[r2SCAN on r2SCAN+rVV10 geometries] surface-hydroxylated m-HfO₂(-111) (2.3 OH_t and 2.3 OH_br per nm²), intact adsorbed SiH3Cl, surface coverage 0.76 nm⁻² (remark: partly dissociated, with a bond stretched by over 18%; at best metastable, as a reacted form is lower): adsorbate-induced vacuum level shift relative to the adsorbate-free surface = 0.20 eV
[r2SCAN on r2SCAN+rVV10 geometries] bare α-Al2O3(0001), intact adsorbed InCl3, coverage 0.73 per nm²: adsorbate-induced vacuum level shift relative to the adsorbate-free surface = 0.11 eV
[r2SCAN on r2SCAN+rVV10 geometries] hydroxylated hexagonal La₂O₃(0001) with a surface OH concentration of 10.0 × 10¹⁴ cm⁻², adsorbed product of the step O-Zr(NMe2)3* + H2O → O-Zr(NMe2)2(OH)* + HNMe2 (earlier: Zr(NMe2)4 binds at O-H and loses NMe2 as HNMe2), surface coverage 0.83 nm⁻² (remark: one of several forms of this termination; the surface is metastable, as it has a lower form; the product may have lower forms): adsorbate-induced vacuum level shift relative to the adsorbate-free surface = 0.75 eV
[r2SCAN on r2SCAN+rVV10 geometries] clean β-Si₃N₄(0001) surface, intact adsorbed H2O2, surface coverage 0.67 nm⁻² (remark: the surface is metastable, as it has a lower form; at best metastable, as a reacted form is lower): adsorbate-induced vacuum level shift relative to the adsorbate-free surface = -0.17 eV
[r2SCAN on r2SCAN+rVV10 geometries] non-crystalline SiO₂ carrying 4.1 OH per nm² of surface, adsorbed product of the step O-H* + (O)2AlMe* → (O)3Al* + CH4 (earlier: AlMe3 monomer binds at O-H and loses Me as CH4, then the grafted group loses Me as CH4 to another O-H), surface coverage 0.69 nm⁻² (remark: one small patch, and a learned potential made the glass; the surface is metastable, as it has a lower form; the product may have lower forms): adsorbate-induced vacuum level shift relative to the adsorbate-free surface = -0.30 eV